{"formula": "calcium aluminum telluride (CaAl2Te4)", "sg": "I422", "xc": "LDA", "remark": "doubtful: it includes the strain energy of another functional's geometry", "enthalpy of formation [eV atom⁻¹]": -0.74}
{"formula": "elpasolite cesium silver bismuth bromide", "xc": "MS2", "remark": "doubtful: it includes the strain energy of another functional's geometry", "enthalpy of formation [eV atom⁻¹]": -1.25}
{"formula": "Ta-W compound Ta2W3", "sg": "R-3m", "xc": "PET-OMat-S (machine-learned potential)", "enthalpy of formation [eV atom⁻¹]": -0.10}
{"formula": "molybdenum cobalt gallium selenide (Mo4CoGaSe8)", "sg": "F-43m", "xc": "PBEsol", "enthalpy of formation [eV atom⁻¹]": -0.46}
{"formula": "Ba3Pb5Si4O16", "sg": "Pm", "xc": "WC", "remark": "doubtful: it includes the strain energy of another functional's geometry", "enthalpy of formation [eV atom⁻¹]": -2.36}
{"formula": "MgHfPt2As2", "sg": "I-42d", "xc": "optB88-vdW", "remark": "doubtful: it includes the strain energy of another functional's geometry", "enthalpy of formation [eV atom⁻¹]": -0.76}
{"formula": "vanadium cadmium bromide (V2CdBr6)", "sg": "C2/m", "case": "two-dimensional structure, 1 layer", "xc": "SevenNet-l3i5+D3(BJ) (machine-learned potential)", "remark": "not the ground state", "enthalpy of formation [eV atom⁻¹]": -0.96}
{"formula": "Ag1 S1 Se2 Ta1", "sg": "Cmc2_1", "xc": "r2SCAN", "enthalpy of formation [eV atom⁻¹]": -0.66}
{"formula": "C2 Ge1 Si8 Sn5", "sg": "I-42m", "xc": "PBEsol", "enthalpy of formation [eV atom⁻¹]": 0.46}
{"formula": "NiSe (nickel selenide)", "sg": "P6_3/m", "xc": "r2SCAN+rVV10", "enthalpy of formation [eV atom⁻¹]": -0.24, "experimental value": "NiSe (phase not stated): formation enthalpy = -74.9 kJ/mol (298 K)"}
{"formula": "Ba4PoI4", "sg": "C2/m", "xc": "r2SCAN+SOC", "remark": "doubtful: it includes the strain energy of another functional's geometry", "enthalpy of formation [eV atom⁻¹]": -1.86}
{"formula": "hafnium titanium molybdenum silicide (Hf4TiMoSi4)", "sg": "P4/m", "xc": "PET-OMat-S (machine-learned potential)", "enthalpy of formation [eV atom⁻¹]": -0.79}
{"formula": "Hf-Au-Cu-Al compound Hf3Au2CuAl3", "sg": "P-62m", "xc": "PBEsol", "enthalpy of formation [eV atom⁻¹]": -0.53}
{"formula": "S3 Se1 Sn1 Ti1", "sg": "Cm", "xc": "GAM", "remark": "doubtful: it includes the strain energy of another functional's geometry", "enthalpy of formation [eV atom⁻¹]": -0.43}
{"formula": "Ti8Ir2Ga", "sg": "C2/m", "xc": "r2SCAN-L", "remark": "doubtful: it includes the strain energy of another functional's geometry", "enthalpy of formation [eV atom⁻¹]": -0.48}
{"formula": "ZrNiGe", "sg": "Pnma", "xc": "LDA", "remark": "doubtful: it includes the strain energy of another functional's geometry", "enthalpy of formation [eV atom⁻¹]": -0.86}
{"formula": "Al-Nb-W compound AlNb2W5", "sg": "Pm", "xc": "HSE06", "enthalpy of formation [eV atom⁻¹]": 0.00}
{"formula": "barium calcium zinc phosphide (BaCaZnP2)", "sg": "Cmc2_1", "xc": "optPBE-vdW", "remark": "doubtful: it includes the strain energy of another functional's geometry", "enthalpy of formation [eV atom⁻¹]": -1.07}
{"formula": "Mo-Pt compound MoPt5", "sg": "Cmmm", "xc": "MACE-MPA-0 (machine-learned potential)", "enthalpy of formation [eV atom⁻¹]": -0.22}
{"formula": "Ba-Ga-Al-Sn compound Ba5Ga2Al3Sn", "sg": "P-6m2", "xc": "MS-B86bl", "remark": "doubtful: it includes the strain energy of another functional's geometry", "enthalpy of formation [eV atom⁻¹]": -0.46}
{"formula": "Sr-La-Cu compound SrLa2Cu6", "sg": "P6/mmm", "xc": "r2SCAN", "enthalpy of formation [eV atom⁻¹]": -0.13}
{"formula": "Te2As2S", "sg": "R-3m", "xc": "LDA", "enthalpy of formation [eV atom⁻¹]": -0.12}
{"formula": "tantalum niobium nitride (TaNb3N5)", "sg": "Cm", "xc": "MS1", "remark": "doubtful: it includes the strain energy of another functional's geometry", "enthalpy of formation [eV atom⁻¹]": -1.05}
{"formula": "samarium scandium germanide (SmScGe)", "sg": "I4/mmm", "xc": "r2SCAN", "enthalpy of formation [eV atom⁻¹]": -0.79}